Co-Pt-Al compound Co₄PtAl₅ in No. 123
functional: HSE06
N(E) within ~0.2 eV of E_F: 0.131 states/eV per atom

LaCuIrGe₂ (lanthanum copper iridium germanide) in No. 119, (100) face, 6.3 Å film
functional: PBEsol
N(E) within ~0.2 eV of E_F: 0.528 states/eV per atom

ZrIrAs (zirconium iridium arsenide) in No. 189, (101̄0) face, 5.7 Å film
functional: HSE06
remark: doubtful: the cells may differ in a second way, such as a distortion that only some of them made, so their differences needn't come from the stated change
N(E) within ~0.2 eV of E_F: 0.495 states/eV per atom

Ba-Mg-Pt-Au compound BaMg₂PtAu in No. 107, (100) face, 6.6 Å film
functional: HSE06
remark: doubtful
N(E) within ~0.2 eV of E_F: 0.230 states/eV per atom

BaTiH₄ (barium titanium hydride) in No. 166, (112̄0) face, 8.6 Å film
functional: PBEsol
N(E) within ~0.2 eV of E_F: 0.369 states/eV per atom

Ga2Al in P4/mmm, (001) surface, 18.4 Å film
functional: PBEsol
N(E) within ~0.2 eV of E_F: 0.364 states/eV per atom

Ba-Rh compound Ba₂Rh in No. 136, (100) face, 10.7 Å film
functional: HSE06
N(E) within ~0.2 eV of E_F: 0.759 states/eV per atom

Hf3NbN4 in R-3m
functional: HSE06
N(E) within ~0.2 eV of E_F: 0.294 states/eV per atom

Pt-Cu compound Pt₂Cu in No. 194, (0001) face, 6.6 Å film
functional: PBEsol
remark: doubtful
N(E) within ~0.2 eV of E_F: 1.432 states/eV per atom

Mg-Cu compound MgCu₂ in No. 194, (101̄0) face, 12.8 Å film
functional: HISS
N(E) within ~0.2 eV of E_F: 0.273 states/eV per atom

Ta₂MoSi₂ (tantalum molybdenum silicide) in No. 127, (100) face, 13.1 Å film
functional: N12
N(E) within ~0.2 eV of E_F: 0.493 states/eV per atom

Sc-Ru-Ag compound Sc₃RuAg₂, (110) film, about 9 Å thick (on the ordered crystal's own axes), with Cu for the outermost Ag
functional: HSE12
N(E) within ~0.2 eV of E_F: 0.506 states/eV per atom

Ni-Fe compound Ni₃Fe in No. 166, (112̄0) face, 4.9 Å film
functional: PBEsol
N(E) within ~0.2 eV of E_F: 1.560 states/eV per atom
spin polarization near the Fermi level: -74.64 %
largest on-site spin moment: 2.948 Bohr magnetons

Co-Ag-Cu compound CoAgCu₂ in No. 160, (112̄0) face, 6.5 Å film
functional: HSE06
N(E) within ~0.2 eV of E_F: 0.253 states/eV per atom
spin polarization near the Fermi level: -9.44 %
largest on-site spin moment: 2.072 Bohr magnetons

AuAsTe in No. 12, (100) face, 11.8 Å film
functional: r²SCAN+rVV10
N(E) within ~0.2 eV of E_F: 0.430 states/eV per atom

ScGeSe in P4/nmm, (100) surface, 11.0 Å film
functional: HSE06
remark: doubtful
N(E) within ~0.2 eV of E_F: 0.208 states/eV per atom

Ti-Co compound TiCo₃ in No. 139
functional: r2SCAN
remark: doubtful
N(E) within ~0.2 eV of E_F: 0.798 states/eV per atom
mean carrier speed at the Fermi energy: 3.225 10⁵ m/s
spin polarization near the Fermi level: -62.93 %
largest on-site spin moment: 1.532 Bohr magnetons

WTi₂O₆ (tungsten titanium oxide) in No. 162, (101̄0) face, 4.3 Å film
functional: r2SCAN
N(E) within ~0.2 eV of E_F: 0.252 states/eV per atom
spin polarization near the Fermi level: 91.45 %
largest on-site spin moment: 0.542 Bohr magnetons

Sc₂ZrN₃ (scandium zirconium nitride) in No. 71, (001) face, 19.1 Å film
functional: HSE12s
N(E) within ~0.2 eV of E_F: 0.238 states/eV per atom

Nb-Ga compound NbGa in No. 141, (001) face, 4.9 Å film
functional: PBEsol
N(E) within ~0.2 eV of E_F: 0.374 states/eV per atom

Y5RuIr4 in P4/mmm
functional: OFR2
remark: doubtful
N(E) within ~0.2 eV of E_F: 0.514 states/eV per atom

Pt-Ni compound Pt₈Ni in No. 139, (100) face, 4.1 Å film
functional: GAM
N(E) within ~0.2 eV of E_F: 2.568 states/eV per atom
spin polarization near the Fermi level: -17.77 %
largest on-site spin moment: 0.868 Bohr magnetons

SrInN (strontium indium nitride) in No. 129
functional: rMS-RPBEl
N(E) within ~0.2 eV of E_F: 0.169 states/eV per atom

Ti4CrAlC2 in P-6m2
functional: r2SCAN
N(E) within ~0.2 eV of E_F: 0.481 states/eV per atom
spin polarization near the Fermi level: 23.82 %
modulus of rigidity (Hill average): 99.60 GPa
Young's modulus (Voigt–Reuss–Hill average): 235.7 GPa
C11: 296.6 GPa
C12: 59.23 GPa

ScNbGe (scandium niobium germanide) in No. 129, (001) face, 7.4 Å film
functional: r²SCAN+SOC
N(E) within ~0.2 eV of E_F: 0.791 states/eV per atom

Rh-Sn compound RhSn₂, (101) film, about 11 Å thick, with Ge for the outermost Sn
functional: PBEsol
N(E) within ~0.2 eV of E_F: 0.560 states/eV per atom

MgScZr in P4/nmm, (001) surface, 13.4 Å film
functional: r2SCAN
N(E) within ~0.2 eV of E_F: 1.191 states/eV per atom

CoTi₂S₄ (cobalt titanium sulfide) in No. 12
functional: r²SCAN+rVV10
N(E) within ~0.2 eV of E_F: 0.582 states/eV per atom

Ni-In compound Ni₂In₃ in No. 164, (112̄0) face, 6.5 Å film
functional: HISS
N(E) within ~0.2 eV of E_F: 0.344 states/eV per atom

Au-Ag-Zn compound Au₂Ag₃Zn₆, (001) film, about 10 Å thick (on the ordered crystal's own axes), with Cu for the outermost Au
functional: HISS
remark: doubtful
N(E) within ~0.2 eV of E_F: 0.258 states/eV per atom

Y₃PtAl₃Si₂ (yttrium platinum aluminum silicide) in No. 189
functional: r2SCAN
N(E) within ~0.2 eV of E_F: 0.369 states/eV per atom
modulus of rigidity (Hill average): 68.52 GPa
Young's modulus (Voigt–Reuss–Hill average): 169.0 GPa
C11: 166.8 GPa
C12: 70.61 GPa
C13: 67.33 GPa

Ti₂CSb in No. 194, (112̄0) face, 8.0 Å film
functional: PBEsol
remark: doubtful
N(E) within ~0.2 eV of E_F: 0.629 states/eV per atom